RPBE ΔSCF on r2SCAN+rVV10 geometries predicts that a C atom (bonded to 3 H and C) of intact adsorbed BuSH on Ru(0001)-(2×2) with 0.25 ML of O in hcp sites (surface coverage 0.99 nm⁻²) (remark: not checked against measurements) has a core-level C 1s binding-energy shift (relative to C bonded to 3 H and C in gaseous BuSH, after adding the adsorbate-free surface's work function) of -1.26 eV.
r2SCAN+rVV10 predicts that free-standing monolayer h-BN with a 21.8° tilt boundary of pentagons and heptagons, with N-N bonds (periodically repeated sheet, 96 atoms in the repeat unit) (remark: the cell has a second, opposite boundary) has a highest filled level relative to the vacuum (upper face) of -5.38 eV and a lowest empty level relative to the vacuum (upper face) of -2.06 eV.
r²SCAN predicts that an O atom (neighbours In at 2.09 Å (which has 4 O), In at 2.10 Å (5 O), In at 2.27 Å (6 O), In at 2.52 Å (6 O); 2.82 Å from the defect) at an O vacancy (charge +1; the missing O was bonded to 4 In; nearest metals In at 2.0 Å, In at 2.3 Å, In at 2.6 Å, In at 3.4 Å and In at 3.9 Å) in non-crystalline In-Ga oxide of metal composition In:Ga = 3:1 (remark: not checked against measurements; a learned potential made the glass; it may ionize in a larger cell; this form is never the stable one in HSE06) has an isotropic ¹⁷O hyperfine coupling of -52.6 MHz, a principal ¹⁷O hyperfine value (smallest in size) of -43.8 MHz, a principal ¹⁷O hyperfine value (middle in size) of -44.7 MHz and a principal ¹⁷O hyperfine value (largest in size) of -69.4 MHz.
r2SCAN+rVV10//rev-vdW-DF2 predicts that Si2H6 adsorbed on Mo(110) with a precoverage of 2.9 (CH3)3CN nm⁻² (A = 1.75 nm²) (remark: the same calculation in rev-vdW-DF2 missed its lab check on clean surfaces; it may split as it lands) has an adsorption energy (negative if bound) of -0.30 eV.
scalar-relativistic LDA gives a single gas-phase pair of neutral Cd and Pt atoms (head-on impact, CM-frame energies, lowest electronic state obtained) (remark: not checked against measurements) a distance of closest approach (at 300 eV) of 0.992 Å, a distance of closest approach (at 1000 eV) of 0.747 Å and a distance of closest approach (at 3000 eV) of 0.551 Å.
PBEsol ΔSCF on r2SCAN+rVV10 geometries predicts that a surface Ta atom (bonded to 5 O; 3.6 Å below the surface's top heavy atom; one of 4 alike) of amorphous Ta2O5 surface at a coverage of 4.7 OH per nm² (remark: its lab check passed, but had no case like this; one small patch, and a learned potential made the glass; the surface is metastable, as it has a lower form; its calibration, in a metal, may not carry over; less sure for a transition metal in a compound) has a core-level Ta 4f7/2 binding energy (from the vacuum level, calibrated to one measured line) of 30.37 eV.
PBEsol predicts that the fcc Cu grain boundary (Σ11, asymmetric tilt, planes (77-1)/(-5-57), rotation axis [1-10]) (remark: not checked against measurements; a lower structure may exist; the work of separation may be too high; may not be converged; may depend on the cell's size) has a work of separation of 3.02 J/m².
r2SCAN+rVV10 gives single Li atom on freestanding pristine monolayer 1T-HfS2 (as adsorbed) a Bader charge of Li of 0.91 e and a shortest Li-S distance of 2.39 Å.
B2GP-PLYP-D3(BJ)//ωB97X-D3(BJ) gives gaseous C2F5COF (name: pentafluoropropionyl fluoride) (remark: not checked against measurements) an anion vertical detachment energy of 1.84 eV.
r2SCAN+rVV10 on rescaled rev-vdW-DF2 geometries predicts that C out-diffusion at the Pd(111) surface (1.7 C atoms/nm², from the most stable subsurface site within 2.15 Å of the surface to the most stable surface site) has an overall barrier (without zero-point energy) of 0.94 eV.
PBEsol ΔSCF on HSE06 geometries gives the mean line of the regular Ga atoms inside the Al0.5Ga0.5N in a stack of Al0.5Ga0.5N/GaN(0001) with the Al0.5Ga0.5N coherently strained to the substrate (remark: one small model of the interface; the alloy is an ordered stand-in; includes this model's interface dipole) a difference of the Ga 2p binding energy from that of gaseous GaCl3 (the solid's counted from the valence band maximum of GaN, and the gas's from the vacuum level) of -10.04 eV.
scalar-relativistic r2SCAN predicts that a single gas-phase pair of neutral Ba and Ta atoms (lowest electronic state found, classical scattering, repulsive part of the potential, Ba projectile on a stationary Ta target, lab-frame energy) (remark: not checked against measurements) has a nuclear stopping cross section (at 176 eV) of 499 eV Å², a nuclear stopping cross section (at 528 eV) of 972 eV Å², a nuclear stopping cross section (at 1759 eV) of 1860 eV Å² and a nuclear stopping cross section (at 5277 eV) of 3130 eV Å².
transition-state theory on optB88-vdW//r2SCAN+rVV10 predicts that the reaction [C5H7O2]* + HfCp2Me2 → Me* + [C5H7O2]Hf(C5H5)2Me* (HfCp2Me2 = bis(cyclopentadienyl)dimethylhafnium) at a full inhibitor layer of acetylacetone (enol) (bound by Hacac + OH* → C5H7O2* + H2O; 3.3 per nm²) on a-HfO2 with a surface OH coverage of 6.7 per nm² (surface cell area 1.19 nm², p = 10 Pa) (remark: not checked against measurements; a higher saddle may lie on the way; a product has no bond to the surface, and might desorb; an unconfirmed saddle; one patch of a glass that a learned potential made; with estimated vibrations) has a log10 of the reverse rate constant in s⁻¹ (250 °C) of 1.0.
rev-vdW-DF2//r2SCAN+rVV10 gives CO on the silanol-free α-quartz SiO2(0001) surface terminated by Si–O–Si bridges (molecular adsorption, coverage 0.70 nm⁻²) (remark: not checked against measurements) an adsorption energy (negative if bound) of -0.12 eV.
r²SCAN predicts that the symmetric Σ83(735)[11-2] tilt boundary in fcc-Au (remark: not checked against measurements) has a work of separation to the crystal's plain, relaxed faces of 1.65 J/m² and a work of cleaving the perfect crystal on the boundary's planes of 2.02 J/m².
HSE06 predicts that a Cl interstitial defect in ordered Ga0.125Al0.875N in Cm, no. 8 (alloy with an ordered atomic arrangement) (remark: a lower state may be missing; the host's gap may be too narrow; this method missed its lab check) has a transition level above valence band (+1/-1) of 3.19 eV and a transition level below conduction band (+1/-1) of 2.04 eV.
PBEsol gives silicon substituted for tungsten at the (103)[010] symmetrical tilt grain boundary in C11b-structured WSi2 (interface area per antisite atom A = 1.00 nm²) (remark: not checked against measurements) a segregation energy from a substitutional site in bulk WSi2 (negative if bound) (most stable site) of -1.47 eV.
r2SCAN+rVV10 gives one Cs atom on free-standing pristine monolayer GaS (where it lands) a Bader charge of Cs of 0.90 e and a shortest Cs-S distance of 3.43 Å.
harmonic transition-state theory on rev-vdW-DF2 predicts that the elementary step *Pt(acac)2 → *Pt(acac) + *acac on the Pt(111) facet (acac: acetylacetonate) (remark: this method missed its lab check on barriers; DFT didn't follow the whole path; the saddle is mainly another motion than the bond's breaking) has a log10 of the forward rate constant in s⁻¹ (200 °C) of 4.3, a log10 of the forward rate constant in s⁻¹ (300 °C) of 6.1, a log10 of the forward rate constant in s⁻¹ (400 °C) of 7.5, a log10 of the backward rate constant in s⁻¹ (300 °C, per site at unit coverages) of 8.3 and a log10 of the reaction probability per collision from the gas (300 °C) of 0.0.
scalar-relativistic Hartree-Fock predicts that a single gas-phase pair of neutral Fe and As atoms (head-on impact, CM-frame energies, lowest electronic state obtained) (remark: not checked against measurements) has a distance of closest approach (at 3000 eV) of 0.3868 Å.
RPBE//rev-vdW-DF2 gives the reaction Al(CH3CH(CH2)CH3)3Br* → Al(CH3CH(CH2)CH3)3* + Br* on Al-terminated Al3Ti(110) (remark: this method puts whole depositions too far uphill) a reaction energy (each species adsorbed separately) of 0.24 eV.
RPBE gives LiCu2Si in Fm-3m (remark: not checked against measurements) a Fermi surface area summed over both spins of 32.6 Å⁻², a mean Fermi velocity of 10.6 ×10⁵ m/s and a density of states at the Fermi level of 0.239 states/(eV atom).
HSE06 (relaxed in HSE06) + transition-state theory with r2SCAN prefactors gives amorphous indium gallium zinc oxide (In:Ga:Zn = 1:3:6 in atomic ratio) with interstitial hydrogen (independent structural model 4 with 154 atoms) (remark: a learned potential made the glass; the activation energy is too high, to judge by measurements) a log10 of the defect's diffusivity in cm²/s (charge +1, at 100 °C) of -15.0, a log10 of the defect's diffusivity in cm²/s (charge +1, at 200 °C) of -12.0, a log10 of the defect's diffusivity in cm²/s (charge +1, at 300 °C) of -10.2 and a log10 of the defect's diffusivity in cm²/s (charge +1, at 400 °C) of -8.9.
scalar-relativistic r2SCAN gives a single gas-phase pair of neutral Ir and Pt atoms (lowest electronic state found, classical scattering, repulsive part of the potential, Pt projectile on a stationary Ir target, lab-frame energy) (remark: not checked against measurements) a nuclear stopping cross section (at 201 eV) of 544 eV Å², a nuclear stopping cross section (at 604 eV) of 1120 eV Å², a nuclear stopping cross section (at 2015 eV) of 2270 eV Å² and a nuclear stopping cross section (at 6045 eV) of 4010 eV Å².